Crystal  Symmetry  Case  Functional  Frequency-normalised mean phonon broadening at 300 K in r2SCAN+U with van der Waals interactions [%]  Wave-like tunneling fraction of the lattice thermal conductivity at 300 K from the Boltzmann transport equation with r2SCAN+U [%]
VBrF2  C2/m  temperature: 300  Boltzmann equation in r2SCAN+U+rVV10  3.3  4.88